The recoil ejection of HfF from the surface of amorphous HfO2 with 6.7 OH per nm², then modified (OH replaced by F: 0.8 per nm²) (recoil group: whole HfF, direction: outward normal, Hf-O bonds to surface: 6, depth of group's Hf below highest atom: 1.67 Å, cell: 1.19 nm², temperature: 0 K) was studied in r2SCAN+rVV10 on r2SCAN geometries (remark: not checked against measurements; a learned potential made the glass), where its frozen-atom removal energy (to take neutral HfF far away with every atom frozen) equals 20.67 eV.
Within HSE06 on r2SCAN geometries, the recoil ejection of SiH3 from the surface of Si(110), with one H on each top Si atom, then modified (added H: 4.8 per nm²) (whole SiH3 group kicked along the outward surface normal, 1 Si–Si bond to the surface, group's Si atom 0.97 Å below the topmost atom, 1.25 nm² cell, 0 K) (remark: the same calculation in r2SCAN missed its lab check on differences between elements' cohesive energies) is found to have a frozen-atom removal energy (to take neutral SiH3 far away with every atom frozen) of 2.91 eV.
The recoil ejection of O from the surface of bare α-quartz SiO2(0001), closed by siloxane bridges (kick 25° from the outward normal at a random open azimuth to the O atom, which has 2 O-Si bonds to the surface and is outermost, 1.44 nm² cell at 0 K) was studied in HSE06 on r2SCAN geometries (remark: not checked against measurements), where its frozen-atom removal energy (to take neutral O far away with every atom frozen) equals 8.78 eV.
Within RPBE on r2SCAN geometries, the recoil ejection of F from the surface of Si0.5Ge0.5(100)-(2×1):H surface (initially one H per dimer atom) with HF added at a coverage of 4.9 nm⁻² (topmost F, bonded to 1 surface Si atom, initial velocity along the outward normal, 1.22 nm² supercell, T = 0 K) (remark: not checked against measurements) is found to have a frozen-atom removal energy (to take neutral F far away with every atom frozen) of 6.42 eV.